Calculations on LaSi<sub>4</sub>Ge in Cm, no. 8 with DFT-r2SCAN yield an average distance between Ge and its 3 nearest neighbours of 2.511 Å and an average distance between Si and its 3 nearest neighbours of 2.520 Å.
With DFT-PBEsol, we obtain for K<sub>2</sub>CaGe<sub>2</sub>S<sub>4</sub> in C2/m, no. 12 an average distance between Ge and its 3 nearest neighbours of 2.434 Å.
Calculations on Ba<sub>4</sub>Zn<sub>4</sub>SiGePb<sub>2</sub> in Imm2, no. 44 with DFT-r2SCAN yield an average distance between Ge and its 3 nearest neighbours of 2.681 Å.